DFT results

crystal & symmetry & functional & remark & energy of mixing ΔE$_{mix}$ (reference states: Sr$_{5}$Ta$_{4}$O$_{15}$ and Sr$_{5}$Sb$_{4}$O$_{15}$, both in space group P$\bar{3}$m1) [meV atom⁻¹] \\
\hline
Sr5TaSb3O15 & P3m1 & DFT-PBEsol & doubtful: the cell and its end members may not have kept one structure & -6.586 \\